DFT results

r2SCAN+rVV10 with HSE06 band edges gives Sb replacing Ge (SbGe) in Ge4SeS3 (space group P-1) (chemically ordered alloy, 2i position bonded to 3 sulfur atoms at 2.44 Å on average, referenced to the pure elemental phases) (remark: not checked against measurements) a defect formation energy at mid-gap of 0.59 eV and a favoured charge state with the Fermi energy at the middle of the band gap of 1 e. rev-vdW-DF2 with HSE06 band edges gives Ba on Zr's site in HfZrO4 (space group P-1) (an ordered alloy, with the pure elements as reservoirs) (remark: not converged with the cell's size; not checked against measurements) a defect formation energy at mid-gap of 6.10 eV and a favoured charge state with the Fermi energy at the middle of the band gap of -2 e. DFT-HSE06 gives Pt replacing Mg (PtMg) in Al2MgO4 spinel (Δμi = 0 for all elements, relative to the elemental phases) (remark: a hybrid suits this metal reservoir poorly; not checked against measurements) a defect formation energy at mid-gap of 8.45 eV, a favoured charge state with the Fermi energy at the middle of the band gap of 0.00 e, a formation energy in the +3 charge state with the Fermi level at the valence band maximum of 3.95 eV, a formation energy in the +2 charge state with the Fermi level at the valence band maximum of 4.61 eV, a formation energy in the +1 charge state with the Fermi level at the valence band maximum of 5.55 eV and a formation energy in the 0 charge state with the Fermi level at the valence band maximum of 8.45 eV. rev-vdW-DF2 with HSE06 band edges predicts that Li replacing La (LiLa) in rhombohedral AlLaO3 (Δμi = 0 for all elements, relative to the elemental phases) (remark: not checked against measurements) has a defect formation energy at mid-gap of 5.03 eV and a favoured charge state with the Fermi energy at the middle of the band gap of -2 e. r2SCAN with HSE06 band edges predicts that As replacing O (AsO) in Pb2ZrTiO6 (lead zirconium titanium oxide) (space group R3m) (at the 9b position, nearest neighbors 1 Zr, 1 Ti and 1 Pb, mean distance 2.19 Å, under the growth conditions that minimize its formation energy, μ_As = -0.07 eV and μ_O = -2.35 eV referenced to the elements) (remark: not checked against measurements) has a defect formation energy at mid-gap of 3.53 eV. DFT-HSE06 gives Ag replacing Al (AgAl) in zincblende AlP (Δμi = 0 for all elements, relative to the elemental phases) (remark: not checked against measurements) a defect formation energy at mid-gap of 3.56 eV, a favoured charge state with the Fermi energy at the middle of the band gap of -1 e, a formation energy in the +1 charge state with the Fermi level at the valence band maximum of 3.57 eV, a formation energy in the 0 charge state with the Fermi level at the valence band maximum of 3.82 eV, a formation energy in the -1 charge state with the Fermi level at the valence band maximum of 4.70 eV and a formation energy in the -2 charge state with the Fermi level at the valence band maximum of 6.09 eV.